Computed values

At the GGA-PBEsol level, Cs2Li2NiPdSe4 (space group Pmm2) shows a lowest zone-centre optic mode frequency (negative when imaginary) of -44.16 cm-1.
At the r2SCAN+D3(BJ) level, C2N2O6S2 (space group C2/c, monoclinic) (at 6 GPa) shows a lowest zone-centre optic mode frequency (negative when imaginary) of 83.16 cm-1.
At the HSE06 hybrid DFT level, HfTa6P4 (space group P-6m2, hexagonal) shows a lowest zone-centre optic mode frequency (negative when imaginary) of 17.18 cm-1.
At the WC level, Na2Se5 (space group C2/m, monoclinic) shows a lowest zone-centre optic mode frequency (negative when imaginary) of 18.18 cm-1.
At the PET-OMat-S (machine-learned potential) level, Y2V2CSi2 (space group C2/m, monoclinic) shows a lowest zone-centre optic mode frequency (negative when imaginary) of 138.7 cm-1.
According to rVV10, C4H12Br6O4Ta2 (space group P-1, triclinic) (at 0.5 GPa) has a lowest zone-centre optic mode frequency (negative when imaginary) of 29.52 cm-1.
According to SevenNet-l3i5 (machine-learned potential), Ge2OF2 (space group P42/nmc) (remark: doubtful: it relaxed to a cell whose proportions differ from the given one's by over 8%) has a lowest zone-centre optic mode frequency (negative when imaginary) of 30.62 cm-1.
At the GGA-PBEsol level, Cu3Cd2AsO6 (space group C2/m, monoclinic) shows a lowest zone-centre optic mode frequency (negative when imaginary) of 10.57 cm-1.
At the SevenNet-0 (machine-learned potential) level, Ag2CuSiO4 (space group I-4, tetragonal) shows a lowest zone-centre optic mode frequency (negative when imaginary) of 29.17 cm-1.
According to PET-MAD-S 1.6 (machine-learned potential), Mg2Hg2S3Te (space group R3m, rhombohedral) has a lowest zone-centre optic mode frequency (negative when imaginary) of 21.46 cm-1.
According to DFT-LDA, RePd2Co (space group I4/mmm, tetragonal) has a lowest zone-centre optic mode frequency (negative when imaginary) of 44.26 cm-1.
At the CHGNet 0.3.0+D3(BJ) (machine-learned potential) level, CO2 (space group Pbcn) (at 1.5 GPa) shows a lowest zone-centre optic mode frequency (negative when imaginary) of 42.64 cm-1.
At the GGA-PBEsol level, CuGa2Te4 (space group P-42m, tetragonal) shows a lowest zone-centre optic mode frequency (negative when imaginary) of 55.61 cm-1.
According to BEEF-vdW, Mg2ScN (space group R-3m, rhombohedral) has a lowest zone-centre optic mode frequency (negative when imaginary) of 63.40 cm-1.
According to PET-OMat-S (machine-learned potential), Y2Co5As2 (space group P4/mmm, tetragonal) has a lowest zone-centre optic mode frequency (negative when imaginary) of 84.76 cm-1.
At the SevenNet-0 (machine-learned potential) level, Fe2GaC (space group P63/mmc, hexagonal) (remark: not the ground state) shows a lowest zone-centre optic mode frequency (negative when imaginary) of 47.63 cm-1.